Calculated properties

Formula  Symmetry  lab value  Theory  r2SCAN-calculated gap including spin-orbit effects [eV]
demicheleite-(Br) (BiSBr)  -  band gap 1.88 eV (SbSI type)  r2SCAN with spin–orbit coupling  1.68
GeHSe  Immm  -  r2SCAN with spin–orbit coupling  0.98
C4H9O3ReS  P2_12_12_1  -  r2SCAN with spin–orbit coupling  2.55
BeK4As2  R-3m  -  r2SCAN with spin–orbit coupling  1.34
ThRb2Br4F2  C2/m  -  r2SCAN with spin–orbit coupling  4.49
YScO2S  P21/m  -  r2SCAN with spin–orbit coupling  3.29
C10H10N12O2Zn  P2_1/c  -  r2SCAN with spin–orbit coupling  2.93
Zn2BiSbO6  R3  -  r2SCAN with spin–orbit coupling  2.60